First-principles data

an overlayer of NH2 on Si-terminated TaSi2(10-12) (1.53 nm² cell) was studied in rev-vdW-DF2 (remark: not checked against measurements; the surface itself rearranges; lies above a mixture of thinner and denser layers in rev-vdW-DF2), where its mean reaction energy per adsorbate for forming the adlayer from NH3(g) and H2(g), at 13.8 nm⁻² equals -0.39 eV.
Within r²SCAN+rVV10, a free-standing rutile (P42/mnm) GeO2(110) slab with 4 cation layers (in-plane lattice relaxed, with areas as cut, bare) (remark: not checked against measurements) is found to have a surface energy per unit area (mean of both faces) of 1.38 J/m², an energy relative to bulk rutile (P42/mnm) of 385.0 meV per cation and an unsigned vacuum potential jump ΔV_vac between opposite faces of 0.00 eV.
Within ωB97M-V/C-PCM//B3LYP-D4, the oxidation of the Ge–Ge bond in the germanium cluster model GeH2F–GeH3 by peracetic acid in aqueous solution (3 further explicit waters, etchant at 1 mol/L, multistep oxidation) (remark: this method missed its lab check) is found to have a ΔG of the reactant complex vs. separated reactants (25 °C) of 36.5 kJ/mol, a ΔG_IM relative to the sum of the isolated reactants (adduct intermediate, T = 25 °C) of 63.4 kJ/mol and a ΔG(separated reactants → product complex) at 25 °C of -342.7 kJ/mol.
Within ωB97X-D3(BJ), gaseous MoCl5(SMe2)⁺ (singlet, cation of: pentachloro(dimethyl sulfide)molybdenum) (remark: a ground state's spin is unsure) is found to have a distance from the Mo centre to the nearest ligand Cl atom of 2.180 angstrom, a longest center-to-ligand Mo–Cl distance of 2.249 angstrom, a Mo–S distance of 2.628 angstrom, a smallest Cl–Mo–Cl valence angle of 88 deg, a maximum bond angle θ(Cl-Mo-Cl) of 164 deg and a narrowest Cl–Mo–S angle of 81 deg.
the Σ5 (310)[001] symmetric tilt grain boundary in bcc Mo was studied in PBEsol + Landauer transport (remark: the same calculation in r2SCAN missed its lab check), where its resistance-area product equals 0.636 fΩ m², its electron reflection coefficient R (mean) equals 44.6 % and its Landauer conductance per unit cross-sectional area equals 0.7012 ×10¹⁵ S/m².
cyclo[CH2CH2CHCHCH] adsorbed on Co/Si-terminated CoSi2(110) was studied in optB88-vdW//rev-vdW-DF2 (remark: the same calculation in rev-vdW-DF2 missed its lab check), where its formation energy relative to CH4(g) and H2(g) equals 4.22 eV.
Within DD-RSH-CAM, palladium substituting for aluminum (Pd_Al) in α-Al2O3 is found to have a q_max (stable charge states) of 1 e and a lowest value of q among the stable charge states of -3 e.
A Zn atom (bonded to 4 O; 3.04 Å from the defect) at interstitial H (charge +1; as a hydroxyl; nearest metals In at 2.5 Å, In at 2.7 Å, In at 2.7 Å, Zn at 2.8 Å and Zn at 3.0 Å) in amorphous phase of In-Ga-Zn-O with 5:1:6 cation stoichiometry was studied in r2SCAN meta-GGA (remark: such values missed their lab check; a learned potential made the glass), where its ⁶⁷Zn quadrupole coupling constant (C_Q) equals 32.3 MHz and its EFG tensor asymmetry equals 0.43.
Within r2SCAN meta-GGA, a substitutional H on an O site in amorphous indium zinc oxide (In/Zn = 2/1) (charge -1, with H bonded to Zn at 1.62 Å, Zn at 1.67 Å, and 2.57 Å from the nearest O) (remark: a learned potential made the glass; this method's wavenumbers just missed their lab check) is found to have an ω_max of H (harmonic) of 1592 1/cm and a H Bader charge of -0.42 e.
Within HSE06 (relaxed in HSE06), an interstitial O2 molecule in amorphous InGaZnO4 (cooled at 3 K/ps) (Fermi level at the conduction band minimum, against O2 gas) (remark: a learned potential made the glass; not checked against measurements, and a related check on crystals missed; without dispersion) is found to have a standard deviation of the defect formation energy over void-adjacent sites (q = 0) of 0.20 eV, a standard deviation of the defect formation energy over void-adjacent sites (q = -1) of 0.20 eV and a standard deviation of the defect formation energy over void-adjacent sites (q = -2) of 0.31 eV.
A vacant nitrogen site (Va_N) in AlN (charge +2, spin 1/2, about C3v symmetry, nucleus: Al with 4 N at 1.87 to 1.92 Å, 2.97 Å from the atom with the most spin, mean of 6 alike) was studied in HSE06 hybrid DFT (remark: the sign means little, as η is near 1), where its ²⁷Al C_Q equals 3.19 MHz and its asymmetry parameter of the electric-field-gradient (EFG) tensor equals 0.97.
Within PBE0-D3(BJ)//ωB97X-D3(BJ), an intermediate in the gas-phase reaction IrCl3 + SiH4 → Ir(SiH3)Cl2 + HCl (triplet, whose only reacting bonds are the old Ir-Cl and the new Ir-Si) (remark: not checked against measurements; strong spin-orbit coupling is left out) is found to have a ΔH_298 with respect to the isolated reactants of -106.8 kJ/mol.
Within r²SCAN-D4//ωB97X-D3(BJ), the gas-phase dissociative ionization e⁻ + SiF3(OPh) → SiF2(OPh)⁺ + F + 2 e⁻ (remark: not checked against measurements) is found to have a thermochemical onset at 0 K of 14.82 eV.
Within r2SCAN meta-GGA, wurtzite AlN with Y on 8.33% of the cation sites, with the dopants filling whole columns along c (stress-free, Al44Y4N48 cell, single domain) (remark: not checked against measurements) is found to have an e33 piezoelectric coefficient of 1.48 C m⁻², an e31 piezoelectric coefficient of -0.60 C m⁻², an e15 piezoelectric coefficient of -0.36 C m⁻² and a clamped-film piezoelectric coefficient e31,f of -1.04 C m⁻².
Within r²SCAN+rVV10//rev-vdW-DF2, the cyclo[CHCHCHCHCHCHCHCH](ad) → CHCHCHCHCHCHCHCH(ad) isomerization at the Cu(111) surface (remark: not checked against measurements) is found to have a reaction energy for separately adsorbed reactants and products of 0.98 eV.
Within B3LYP-D4/C-PCM, the second transition state in the aqueous cleavage of the Si-O bond of Si(CH3)(OCH3)(CH2OC(O)(C(CH3)(=CH2)))-OCH3 by acid hydrolysis with H3O⁺ (3 further explicit waters, etchant at 1 mol/L, associative path; at this point: Si-O breaks and H transfer) is found to have a silicon–oxygen separation along the bond to the leaving group of 2.329 angstrom and a magnitude of the imaginary frequency ν‡ of 145 1/cm.